V_O near the orthorhombic HfO₂(100)/amorphous SiO₂ interface, distance to interface 2 = 2.1 Å, in a-SiO₂, Si coordination number 2 / HSE06 hybrid DFT (remark: one site in one model) / net spin moment (charge state +1): 1 μB / shortest distance across the vacancy, Si-Si (charge state +1): 2.82 Å / largest Hirshfeld spin of one atom, on Si (charge state +1): 0.33 μB
wurtzite gallium nitride, O(N)–Mn(Ga), charge +1, spin 2, about Cs symmetry, nucleus: Ga with 4 N at 1.93 to 1.95 Å, 3.23 Å from the atom with the most spin, mean of 2 alike / PBEsol on HSE06 geometries / quadrupole coupling eQVzz/h of ⁶⁹Ga: -3.88 MHz / net spin on the atom (in its Voronoi cell): 0.017 electrons